formula & space group & system & method & remark & result \\
\hline
PtNiTe4 & C2/m & - & optB88-vdW & - & density of states within about 0.2 eV of the Fermi level 0.526 states/eV per atom; shear modulus (Hill average) 24.34 GPa; Young's modulus (Hill average) 62.48 GPa; Poisson's ratio (Hill average) 0.283 \\
Mg5SeTe4 & I-4m2 & - & MACE-MPA-0 (machine-learned potential) & - & shear modulus (Hill average) 13.05 GPa; Young's modulus (Hill average) 35.18 GPa; elastic constant C11 60.68 GPa; elastic constant C12 22.34 GPa; elastic constant C13 32.85 GPa; elastic constant C33 50.55 GPa \\
SnZn4SSe4 & R3m & - & r2SCAN+rVV10 & - & formation energy -0.69 eV per atom \\
NbMoSi4 & C2/m & at a pressure of 4.5 GPa & DFT-PBEsol & - & volume 13.6 Å³ per atom \\
InSn & Pm-3m & - & DFT (LDA) & without LO-TO splitting & highest zone-center phonon frequency 90 cm⁻¹ \\
Al3P2As & Pmm2 & - & HLE17 & - & mean electron effective mass 0.36 electron masses \\
CaNbO3 & R-3c & - & DFT (LDA) & - & volume 11.9 Å³ per atom \\
LiHfNO & P-6m2 & - & MACE-MPA-0 (machine-learned potential) & - & bulk modulus 163 GPa \\
Gd3RhZn2 & P4/mmm & - & DFT-PBEsol & without LO-TO splitting & highest zone-center phonon frequency 140 cm⁻¹ \\
SiGeSb & P-3m1 & - & DFT-PBEsol & doubtful: it relaxed to a cell whose proportions differ from the given one's by over 8% & density of states within about 0.2 eV of the Fermi level 0.231 states/eV per atom \\
InGa3AlSb5 & R3m & (0001) plane strained biaxially by +1% & GAM & - & energy relative to the unstrained cell 1.565 meV/atom; mean in-plane stress, positive in tension 0.861 GPa \\
2H-carborundum & - & -1.5% axial strain in the [0001] direction & mBEEF & - & energy relative to the unstrained cell 4.261 meV/atom; uniaxial stress, positive in tension -8.728 GPa \\
Sr2Cu2SSeF2 & P4mm & - & DFT-PBEsol & - & static dielectric constant 13.1 \\
TiTaC & I41md & - & DFT (r2SCAN) & - & formation energy -0.70 eV per atom \\
Mg4Zn3HgAs4 & P1 & - & DFT (r2SCAN) & - & density 5.226 g/cm³; mean distance to the nearest neighbour 2.560 Å; lattice constant a 4.785 Å; lattice constant b 7.798 Å; lattice constant c 7.956 Å; mean distance from the Mg site to its first shell of neighbours 3.091 Å \\
Cu2In2STe3 & C2 & - & DFT-PBEsol & - & lowest optical phonon at the zone centre (negative if imaginary) 52.25 cm⁻¹ \\